First-principles data

Within PET-OMat-S+D3(BJ) (machine-learned potential), orthorhombic ordered HgS$_{0.5}$Se$_{0.5}$ (Pmc2$_1$) is found to have a shear modulus (Hill average) of 13.50 GPa, a Young's modulus (Hill average) of 37.19 GPa, a Poisson's ratio (Hill average) of 0.377, a longitudinal speed of sound in a polycrystal of 2.990 km/s, a transverse speed of sound in a polycrystal of 1.327 km/s and an elastic Debye temperature of 147.3 K.

Within PET-OMAD-S+D3(BJ) (machine-learned potential), tetragonal ZnSrSi$_2$N$_4$ (I$\bar{4}$) is found to have a shear modulus (Hill average) of 63.51 GPa, a Young's modulus (Hill average) of 166.9 GPa, an elastic constant C11 of 310.3 GPa, an elastic constant C12 of 95.66 GPa, an elastic constant C13 of 132.2 GPa and an elastic constant C33 of 135.7 GPa.

Within MACE-MPA-0 (machine-learned potential), orthorhombic AlGaZnSc (Pmmm) is found to have a shear modulus (Hill average) of 57.29 GPa, a Young's modulus (Hill average) of 141.0 GPa, a Poisson's ratio (Hill average) of 0.230, a longitudinal speed of sound in a polycrystal of 5.664 km/s, a transverse speed of sound in a polycrystal of 3.353 km/s and an elastic Debye temperature of 431.1 K.

trigonal WNbC (P3m1) was studied in PET-MAD-S 1.6 (machine-learned potential), where its shear modulus (Hill average) equals 109.9 GPa, its Young's modulus (Hill average) equals 289.1 GPa, its elastic constant C11 equals 425.1 GPa, its elastic constant C12 equals 161.6 GPa, its elastic constant C13 equals 182.0 GPa and its elastic constant C33 equals 446.6 GPa.

Within GFN1-xTB (tight binding), trigonal Al$_6$P$_5$As (P3m1) is found to have a shear modulus (Hill average) of 36.04 GPa, a Young's modulus (Hill average) of 92.11 GPa, an elastic constant C11 of 125.0 GPa, an elastic constant C12 of 45.22 GPa, an elastic constant C13 of 37.13 GPa and an elastic constant C33 of 133.1 GPa.

Within PET-OMAD-S (machine-learned potential), orthorhombic Rh$_6$LuY$_2$Ca$_3$ (Cmmm) is found to have a shear modulus (Hill average) of 34.80 GPa, a Young's modulus (Hill average) of 92.06 GPa, a highest zone-centre vibration of the computed cell of 241.2 cm⁻¹, an energy of mixing from CaYRh2 and CaLuRh2 in the P4/mmm structure of 3.294 meV/atom, a Poisson's ratio (Hill average) of 0.323 and a longitudinal speed of sound in a polycrystal of 4.099 km/s.

rhombohedral AlIn$_2$Sc$_2$N$_5$ (R3m) was studied in PBEsol, where its shear modulus (Hill average) equals 117.3 GPa, its Young's modulus (Hill average) equals 295.7 GPa, its elastic constant C11 equals 389.9 GPa, its elastic constant C12 equals 130.3 GPa and its elastic constant C13 equals 101.4 GPa.

tetragonal W$_3$NbPt$_4$ (I4/mmm) was studied in PBEsol, where its shear modulus (Hill average) equals 152.7 GPa, its Young's modulus (Hill average) equals 393.1 GPa, its elastic constant C11 equals 612.2 GPa, its elastic constant C12 equals 78.56 GPa, its elastic constant C13 equals 225.3 GPa and its elastic constant C33 equals 484.8 GPa.

Within PBEsol, Cs2InCl5 (I4mm) is found to have a shear modulus (Hill average) of 4.12 GPa, a Young's modulus (Hill average) of 10.89 GPa, an elastic constant C11 of 14.76 GPa, an elastic constant C12 of 7.05 GPa and an elastic constant C13 of 8.48 GPa.

Within PET-OMat-S (machine-learned potential), trigonal La$_2$SrSe$_3$ (P$\bar{3}$m1) is found to have a shear modulus (Hill average) of 28.28 GPa, a Young's modulus (Hill average) of 72.34 GPa, an elastic constant C11 of 88.88 GPa, an elastic constant C12 of 30.94 GPa, an elastic constant C13 of 42.60 GPa and an elastic constant C33 of 80.77 GPa.

In3BSb4 (I-42m) was studied in MACE-MPA-0 (machine-learned potential), where its shear modulus (Hill average) equals 17.94 GPa, its Young's modulus (Hill average) equals 47.87 GPa, its elastic constant C11 equals 64.84 GPa, its elastic constant C12 equals 41.37 GPa, its elastic constant C13 equals 40.76 GPa and its elastic constant C33 equals 59.31 GPa.

hexagonal Zn$_4$NiY (P$\bar{6}$m2) was studied in MACE-MPA-0 (machine-learned potential), where its shear modulus (Hill average) equals 51.95 GPa, its Young's modulus (Hill average) equals 131.0 GPa, its elastic constant C11 equals 156.5 GPa, its elastic constant C12 equals 63.33 GPa, its elastic constant C13 equals 54.28 GPa and its elastic constant C33 equals 166.5 GPa.